DFT results

monoclinic NaCs<sub>2</sub>P<sub>7</sub> (Cm, monoclinic) by r²SCAN => formation energy -0.49 eV atom⁻¹
trigonal TaTiLaO<sub>6</sub> (P-31c, trigonal) by r²SCAN => formation energy -3.46 eV atom⁻¹
Sr2Pb2GdCu3O8 (P4/mmm) by r²SCAN => formation energy -1.90 eV atom⁻¹
cubic SnRhCaLi (F-43m, cubic) by GGA-PBEsol => formation energy -0.52 eV atom⁻¹
tetragonal NiBa<sub>3</sub>O<sub>4</sub> (P4/mbm, tetragonal) by r2SCAN+U => formation energy -2.24 eV atom⁻¹
monoclinic VNbS<sub>2</sub> (P2<sub>1</sub>/m, monoclinic), spin-unpolarized by r²SCAN => formation energy -1.07 eV atom⁻¹
tetragonal CoFeLu (P4<sub>1</sub>22, tetragonal) by r²SCAN => formation energy -0.19 eV atom⁻¹
Pr2NiCrO6 (P21/c) by r2SCAN+U => formation energy -2.79 eV atom⁻¹
wurtzite-derived zinc silicon nitride by r²SCAN => formation energy -0.97 eV atom⁻¹
cubic Fe<sub>2</sub>Y<sub>3</sub>B<sub>3</sub>O<sub>12</sub> (Ia-3d, cubic) by r2SCAN+U => formation energy -2.88 eV atom⁻¹
orthorhombic lutetium borate (Pnma, orthorhombic) by r²SCAN => formation energy -3.24 eV atom⁻¹
α-molybdenum pentachloride (C2/m, monoclinic) by r2SCAN+U+rVV10 => formation energy -0.90 eV atom⁻¹ [expt.: formation enthalpy = -530 kJ/mol (NbCl5 type)]
hexagonal InLuRbF<sub>7</sub> (P6<sub>3</sub>, hexagonal) by r²SCAN => formation energy -3.48 eV atom⁻¹
CuCo(TeO3)2 (P21/c) by r²SCAN => formation energy -0.99 eV atom⁻¹
SbAsCl₅F₃ (P1̄) by r2SCAN+D4 => formation energy -1.42 eV atom⁻¹
Cs2LiCoCl6 (R-3m) by r2SCAN+rVV10 => formation energy -1.79 eV atom⁻¹
cubic lithium auride (F-43m, cubic) by GGA-PBE => formation energy -0.08 eV atom⁻¹
monoclinic Ir<sub>4</sub>W<sub>4</sub>B (C2/m, monoclinic) by GGA-PBE => formation energy -0.22 eV atom⁻¹
rhombohedral Ni<sub>4</sub>As<sub>5</sub>Se<sub>3</sub> (R3, rhombohedral) by r²SCAN => formation energy -0.30 eV atom⁻¹
Zr2IBr3 (Cm) by r2SCAN+rVV10 => formation energy -1.38 eV atom⁻¹
trigonal Sc<sub>3</sub>Zn<sub>6</sub>Li<sub>5</sub>S<sub>13</sub> (P3m1, trigonal) by r²SCAN => formation energy -1.48 eV atom⁻¹
tetragonal CoCr<sub>3</sub>H<sub>5</sub> (I4/mcm, tetragonal), spin-unpolarized by r²SCAN => formation energy 0.41 eV atom⁻¹
Ca2ScCAs (P4/mmm) by r²SCAN => formation energy -0.66 eV atom⁻¹
orthorhombic AgLiO<sub>2</sub> (Pmmm, orthorhombic) by r²SCAN => formation energy -0.81 eV atom⁻¹
monoclinic lithium hafnate (C2/c, monoclinic) by GGA-PBE => formation energy -2.77 eV atom⁻¹ [expt.: formation enthalpy = -1774 kJ/mol (monoclinic, 298 K)]
tetragonal potassium tetrafluoroborate (I4<sub>1</sub>/a, tetragonal) by r2SCAN+rVV10 => formation energy -3.27 eV atom⁻¹ [expt.: KBF4 (Pnma): formation enthalpy = -1887 kJ/mol, or -3.26 eV/atom (single crystal, 298 K, reaction calorimetry)]
rhombohedral MoNaTe<sub>2</sub> (R-3m, rhombohedral) by r²SCAN => formation energy -0.48 eV atom⁻¹
BaB2O4 (P212121) by r²SCAN => formation energy -2.85 eV atom⁻¹
orthorhombic B<sub>4</sub>CN<sub>4</sub> (Amm2, orthorhombic) by GGA-PBE => formation energy -1.00 eV atom⁻¹
tetragonal FeCu<sub>2</sub>SiSe<sub>4</sub> (I-42m, tetragonal) by r²SCAN => formation energy -0.38 eV atom⁻¹
triclinic NaBS<sub>2</sub>O<sub>8</sub> (P1, triclinic) by r²SCAN => formation energy -1.73 eV atom⁻¹
HgBe3Te4 (I-42m) by HSE => formation energy -0.41 eV atom⁻¹